Calculations on an O atom (bonded to 3 In and 1 Zn at 2.00 to 2.17 Å) in InGaZnO₄ in a low-density amorphous state at 5.53 g/cm³ (defect-free, quenched sample 1) with r2SCAN with semicore states (remark: such values missed their lab check; a learned potential made the glass; the sign means little, as η is near 1) yield a ¹⁷O quadrupolar coupling constant C_Q of -1.71 MHz.
Calculations on an O atom (bonded to 1 In and 3 Zn; 2.53 Å from the defect) at interstitial H (charge -1; as H on metal; nearest metals Zn at 1.6 Å, Zn at 1.8 Å, In at 2.2 Å, Zn at 2.6 Å and Zn at 3.4 Å) in amorphous In-Zn-O with In:Zn = 1:3 with LAK on r2SCAN geometries (remark: such values missed their lab check; a learned potential made the glass; usually not the lowest form at this charge; includes a lasting rearrangement of the glass) yield a ¹⁷O quadrupolar coupling constant C_Q of 1.23 MHz.
Calculations on an O atom (bonded to 3 In and 1 Ga; 3.85 Å from the defect) at interstitial H (charge -1; as a hydroxyl; nearest metals Zn at 2.3 Å, Ga at 2.5 Å, In at 2.5 Å, Zn at 2.7 Å and Ga at 2.8 Å) in amorphous oxide with a metal composition of In:Ga:Zn = 4:1:1 with LAK on r2SCAN geometries (remark: such values missed their lab check; a learned potential made the glass; it may ionize in a larger cell; metals trap two of the electrons, and in HSE06 such forms are almost never as stable as charge +1) yield a ¹⁷O quadrupolar coupling constant C_Q of 1.81 MHz.
With r2SCAN with semicore states, we obtain for an O atom (bonded to 2 In and 2 Zn at 2.02 to 2.19 Å) in amorphous In-Zn oxide (In:Zn = 1:2) (defect-free, quenched sample 1) (remark: such values missed their lab check; a learned potential made the glass) a ¹⁷O quadrupolar coupling constant C_Q of 1.96 MHz.
Calculations on an O atom (bonded to 4 Zn at 1.93 to 2.00 Å) (the lower in coupling of 2 such) in amorphous In-Zn-O with In:Zn = 1:5 (defect-free, quenched sample 1) with HSE06 on r2SCAN geometries (remark: such values missed their lab check; a learned potential made the glass) yield a ¹⁷O quadrupolar coupling constant C_Q of -2.33 MHz.
With HSE06 on r2SCAN geometries, we obtain for an O atom (bonded to 1 In, 1 Ga and 1 Zn; 3.38 Å from the defect) at an O vacancy holding one H (charge +1; as H on metal; the missing O was bonded to 1 In, 1 Ga and 1 Zn; nearest metals Ga at 1.8 Å, In at 2.1 Å, Zn at 2.5 Å, Ga at 2.8 Å and Zn at 3.4 Å) in amorphous In-Ga-Zn oxide (In:Ga:Zn = 1:2:1) (remark: such values missed their lab check; a learned potential made the glass) a ¹⁷O quadrupolar coupling constant C_Q of 5.21 MHz.
With LAK on r2SCAN geometries, we obtain for an O atom (bonded to 3 In and 1 Ga; 2.89 Å from the defect) at interstitial H (charge -1; as a hydroxyl; nearest metals Ga at 2.4 Å, In at 2.8 Å, In at 3.0 Å, In at 3.1 Å and In at 3.1 Å) in amorphous oxide with a metal composition of In:Ga:Zn = 10:1:1 (remark: such values missed their lab check; a learned potential made the glass; metals trap two of the electrons, and in HSE06 such forms are almost never as stable as charge +1; includes a lasting rearrangement of the glass) a ¹⁷O quadrupolar coupling constant C_Q of -2.58 MHz.
With LAK on r2SCAN geometries, we obtain for an O atom (bonded to 2 In, 1 Ga and 1 Zn; 3.96 Å from the defect) at interstitial H (charge +1; as a hydroxyl; nearest metals Ga at 2.3 Å, Zn at 2.4 Å, Zn at 2.5 Å, Zn at 2.6 Å and In at 3.1 Å) in amorphous In-Ga-Zn oxide (In:Ga:Zn = 1:1:2) (remark: such values missed their lab check; a learned potential made the glass) a ¹⁷O quadrupolar coupling constant C_Q of 3.71 MHz.
Calculations on an O atom (bonded to 1 In, 1 Ga and 1 Zn at 1.81 to 2.05 Å) in amorphous In-Ga-Zn oxide (In:Ga:Zn = 2:2:1) (defect-free, quenched sample 3) with HSE06 on r2SCAN geometries (remark: such values missed their lab check; a learned potential made the glass) yield a ¹⁷O quadrupolar coupling constant C_Q of 6.17 MHz.